Computed values

r2SCAN+rVV10 predicts that Ca3 Mg1 Se4 in Cmmm has a crystallographic density D_x of 3.92 g/cm3, a decomposition energy ΔE_d (compound minus competing phases) of 28 meV atom⁻¹ and a cohesive energy (E_coh) of 4.50 eV atom⁻¹.

r²SCAN gives La1 Mn2 Si2 in I4/mmm a crystallographic density D_x of 5.48 g/cm3, a decomposition energy ΔE_d (compound minus competing phases) of -79 meV atom⁻¹, a cohesive energy (E_coh) of 4.58 eV atom⁻¹ and a total DOS at the Fermi energy of 0.58 per eV per atom.

r²SCAN gives MnV2O5 in Cmcm a crystallographic density D_x of 3.78 g/cm3, a decomposition energy ΔE_d (compound minus competing phases) of 28 meV atom⁻¹ and a cohesive energy (E_coh) of 5.83 eV atom⁻¹.

r²SCAN predicts that Ba5Bi3O in Fmmm has a crystallographic density D_x of 6.24 g/cm3, a decomposition energy ΔE_d (compound minus competing phases) of 0 meV atom⁻¹ and a cohesive energy (E_coh) of 3.78 eV atom⁻¹.